## (101) surface of α-cristobalite SiO₂ with 4.9 Q³ silanols per nm², reaction O-SiI3* + H2O → O-SiI2(OH)* + HI (co-reactant's ligand exchange; following O-H* + SiI4 → O-SiI3* + HI; the grafted Si is bonded to one O of the surface), A_cell = 1.63 nm²
HSE06-D3(BJ)//r2SCAN+rVV10 with a ωB97M-V cluster correction results
remark: not checked against measurements
energy change on reactant adsorption (adsorbed minus separated): -0.72 eV
reaction energy after byproduct desorption, relative to the separated reactants: -0.41 eV
reaction energy from isolated reactants to adsorbed products (before desorption): -0.94 eV
ΔE_des (gaseous product): 0.52 eV

## diamond cubic Si in Fd-3m, B on Si's site next to interstitial Ni, charge 0, spin 1/2, about Cs symmetry, nucleus: B with 4 Si at 2.07 to 2.17 Å and 1 Ni at 2.10 Å, part of the defect, 2.1 Å from the atom with the most spin
DD-PBE0 on HSE06 geometries results
remark: another electronic state than HSE06's
a_iso(¹¹B): -5.10 MHz
axial part b of the boron-11 hyperfine tensor (where A∥ = a + 2b): -0.80 MHz
Voronoi spin population of the atom: 0.012 electrons

## bare Ge(100) slab with p(2×2) dimer buckling, surface Ge atom (bonded to 2 Ge, and to O of the adsorbate; 0.2 Å above the adsorbate-free surface's top heavy atom) beside adsorbed atomic O, 0.78 nm⁻² coverage
r2SCAN ΔSCF on r2SCAN+rVV10 geometries results
remark: a 3p hole stands in for the 3d one; a bond of the surface opens
Ge 3d5/2 binding energy (referenced to the vacuum level of the adsorbate-free surface, calibrated to one measured line): 33.85 eV
ΔBE(Ge 3d5/2) vs. the substrate peak: 0.05 eV
initial-state term of ΔE_B(Ge 3d5/2) relative to the substrate line: -0.26 eV
ΔBE_final(Ge 3d5/2) vs. substrate peak: 0.31 eV

## melt-quenched amorphous InGaZnO₄ (quench rate 270 K/ps), O atom (neighbours Zn at 1.94 Å (which has 4 O), Zn at 2.05 Å (4 O), In at 2.07 Å (5 O), Zn at 2.13 Å (4 O); 1.94 Å from the defect) at an O vacancy (charge +2; the missing O was bonded to 1 In, 1 Ga and 1 Zn; nearest metals Zn at 1.9 Å, In at 2.2 Å, Zn at 2.5 Å, Ga at 3.1 Å and Zn at 3.4 Å), smeared by 1 eV, energy axis anchored to the peak position measured for ZnO
LAK with a full core hole on r2SCAN geometries results
remark: not checked against measurements; a learned potential made the glass; includes a lasting rearrangement of the glass
oxygen K-edge photoabsorption cross section at peak 1 of 4: 1.10 Mb
σ_abs at O K-edge peak 2 of 4: 0.55 Mb
O K-edge absorption cross section at the 3rd of 4 peaks: 0.55 Mb
σ_abs at the 4th of 4 O K-edge maxima: 0.45 Mb

## C₂H₆ at Al-terminated ZrAl₃(110) (D0₂₃ phase)
optB88-vdW//rev-vdW-DF2 results
remark: the same calculation in rev-vdW-DF2 missed its lab check
chemisorption or physisorption energy (negative if bound): -0.26 eV
energy of formation from CH₄(g) and H₂(g): 0.45 eV

## ZrO₂(1̄11) (monoclinic, hydroxylated, bridging OH at 4.5 nm⁻²), C atom (bonded to 3 H and C) of intact adsorbed BuOH, 0.75 nm⁻² coverage
r2SCAN+rVV10 results
remark: a bond of the surface opens
length of the C–H bond: 1.09 Å
bond distance R(C–C): 1.52 Å
vertical position with respect to the top non-H surface atom prior to adsorption: 2.3 Å

## gallium mononitride (GaN), B–Mn complex (B_Ga–Mn_Ga), charge +2, Cs symmetry, local vibrational mode: the highest of 8 found about its light atoms
DFT-r2SCAN results
proportion of the vibrational mode's kinetic energy localised on the boron of the defect: 0.67
fraction of the mode's kinetic energy on an N atom 1.53 Å from the defect's B (largest fraction among 3 such atoms): 0.15
mode kinetic energy fraction on N at 1.53 Å from the defect B atom (2nd highest value among 3 such neighbors): 0.11
proportion of the vibrational mode's kinetic energy carried by an N neighbour 1.53 Å away from the B of the defect (3rd greatest share of 3 such neighbours): 0.02
polar angle θ of the displacement relative to c (defect B): 84 deg

## SiO2 on 4H-SiC(11-20), Si atom (bonded to 3 C at 1.87 to 1.88 Å and 1 Si at 2.17 Å; bonded to the added Si; 1.9 Å into the 4H-SiC from the interface) at Si on C's site (charge 0; 3.7 Å into the 4H-SiC from the interface) in a stack
r2SCAN ΔSCF on HSE06 geometries results
remark: atoms' shifts narrowly missed their lab check; one small model of the interface; the frozen core made Si's shifts 12% too large in test molecules
change in the same atom's Si 2p binding energy on introducing the defect: -0.71 eV

## elemental ruthenium (Ru) in #194, ordered alloy formed by replacing 1 out of every 16 Ru atoms with Ir, charge-neutral Ru₁₅Ir cell with P6̄m2 symmetry
DFT-r2SCAN results
remark: good to about 1 Å³
ΔV per Ir atom vs. the undoped host: 0.6 Å3

## a free-standing (100) film of 12 cation layers cut from tetragonal (P42/nmc) Hf0.5Zr0.5O2, indexed on a 3.6 × 3.6 × 5.2 Å cell, Hf and Zr in alternate planes, bare
r2SCAN+rVV10 results
remark: the same calculation in HSE06 missed its lab check; the k-mesh can miss a band edge
ionisation energy from the bulk band edge (mean of both faces): 6.24 eV

## titanium trialuminide (Al₃Ti) in #139, freestanding 2.88-nm-thick (101)-oriented thin film, tI8 D0₂₂ lattice, 33-layer slab cut 0.87 Å above the next Al layer, Al termination top and bottom
PBEsol on rescaled r2SCAN geometries results
density of states at the Fermi level: 0.398 states/(eV atom)

## threefold-coordinated (sp²) amorphous BN, reaction B-N + HBr → B-Br + H-N of one molecule with one B-N bond, in the pristine host without the molecule, for one 1.48 Å bond chosen as representative, with 3 N around the target B and 3 B around the leaving N, at 105° and 108° to the bond
r2SCAN+rVV10 results
remark: the glass is a bond-switching model
Bader charge on B at the site of attack: 2.27 e
net Bader charge on the departing N: -2.28 e

## the reaction SiH2I2* → SiH2I* + I* on Ni/Si-terminated NiSi(111) precovered with 1.9 Me-amd per nm², 1.54 nm² cell, Me-amd: N,N'-dimethylacetamidinate
harmonic transition-state theory on RPBE//rev-vdW-DF2 results
remark: the layer rearranges into a higher form than its reference, and a lower one may exist; the saddle has no imaginary mode on a rigid slab; the search may have missed a lower arrangement of the layer; the barrier may be too low, as DFT didn't follow the whole path; may be too fast, as any rise to the separated fragments isn't counted
log10 of the site-normalized backward rate constant in s⁻¹ at unit coverages, 300 °C: 1.6

## interstitial oxygen near the interface between amorphous HfO₂ and the underlying amorphous InGaZnO₄, distance to interface 2 = 5.5 Å, in a-HfO₂, local coordination 2 Hf + 1 O at q = +2, 3 Hf at q = -2
DFT-r2SCAN results
remark: one site in one model; the defect moves or rebonds away from this site; not converged with the cell's size; its depth differs with its charge; the same calculation in HSE06 missed its lab check
U_eff = E(q+1) + E(q−1) − 2E(q) at q = -1: -0.35 eV

## gas-phase abstraction Ru(MeCp)2 + NH2 → Ru(cyclo[C(CH2)CHCHCHCH])(MeCp) + NH3
PBE0-D3(BJ)//ωB97X-D3(BJ) results
remark: the same calculation in ωB97M-V missed its lab check on transition metals' reaction enthalpies
heat of reaction ΔH at 298 K: -60.7 kJ/mol

## amorphous In2O3, O atom (bonded to 4 In; 3.78 Å from the defect) at interstitial H (charge -1; as a hydroxyl; nearest metals In at 2.3 Å, In at 2.6 Å, In at 2.7 Å, In at 2.9 Å and In at 3.0 Å)
DFT-r2SCAN results
remark: such values missed their lab check; a learned potential made the glass; metals trap two of the electrons, and in HSE06 such forms are almost never as stable as charge +1; includes a lasting rearrangement of the glass
oxygen-17 quadrupolar coupling C_Q: 4.01 MHz
asymmetry parameter of the nuclear quadrupole interaction: 0.53